Calculated properties

r2SCAN+rVV10 predicts that NaY(SeO$_{3}$)$_{2}$ [#146] has a magnetic moment per atom of 0.00 μB/atom. DFT (r2SCAN) predicts that Sc$_{5}$As$_{4}$Te [#71] has a magnetic moment per atom of 0.00 μB/atom. r2SCAN+rVV10 gives Tb$_{4}$Bi$_{3}$ [#220] (remark: 4f moments left out) a magnetic moment per atom of 0.38 μB/atom. r2SCAN+rVV10 gives Rb$_{2}$PtSb [#63] (remark: the magnetic order is undecided) a magnetic moment per atom of 0.13 μB/atom. r2SCAN+U predicts that Al$_{4}$V$_{2}$O$_{9}$ [#165] has a magnetic moment per atom of 0.00 μB/atom. DFT (r2SCAN) predicts that Pt8Ga [I4/mmm] has a magnetic moment per atom of 0.00 μB/atom. r2SCAN+U predicts that CaHoV2O6 [P21] (remark: 4f moments left out; the magnetic order is undecided) has a magnetic moment per atom of 0.30 μB/atom. DFT (r2SCAN) gives hcp Cd a magnetic moment per atom of 0.00 μB/atom. revTPSS predicts that L21 Cu$_{2}$TiAl has a magnetic moment per atom of 0.00 μB/atom. vdW-DF-cx gives BiInS$_{3}$ [#62] a magnetic moment per atom of 0.00 μB/atom. DFT (r2SCAN) gives In$_{4}$Te$_{3}$ [#58] a magnetic moment per atom of 0.00 μB/atom. DFT (r2SCAN) predicts that TiSe [#62] has a magnetic moment per atom of 0.00 μB/atom. HSE06+D3 predicts that MgGeO$_{3}$ ilmenite has a magnetic moment per atom of 0.00 μB/atom. DFT (r2SCAN) gives Sc2FeCo5B2 [P4/mbm] a magnetic moment per atom of 0.49 μB/atom. r2SCANh predicts that Cu2GaO2(BO3) [P21/c] has a magnetic moment per atom of 0.00 μB/atom. r2SCAN+rVV10 gives Nd$_{2}$(CN$_{2}$)NCl [#65] (remark: 4f moments left out) a magnetic moment per atom of 0.00 μB/atom. r2SCAN+rVV10 predicts that MgHg$_{2}$ZnS$_{4}$ [#82] has a magnetic moment per atom of 0.00 μB/atom. r2SCAN+U+rVV10 predicts that hexagonal perovskite barium nickelate has a magnetic moment per atom of 0.00 μB/atom. hybrid DFT (HSE06) predicts that α-BiNbO$_{4}$ has a magnetic moment per atom of 0.00 μB/atom. DFT (r2SCAN) gives Ca$_{3}$PdAu [#14] a magnetic moment per atom of 0.00 μB/atom. DFT (PBEsol) predicts that Pd$_{2}$CuCd [#123] has a magnetic moment per atom of 0.00 μB/atom. DFT (r2SCAN) predicts that Rb$_{4}$Hf$_{5}$O$_{12}$ [#164] has a magnetic moment per atom of 0.00 μB/atom. hybrid DFT (HSE06) predicts that epsilon-Ag2V4O11 [C2/m] has a magnetic moment per atom of 0.00 μB/atom. DFT (r2SCAN) predicts that KPd2Pb2 [I4/mmm] has a magnetic moment per atom of 0.00 μB/atom.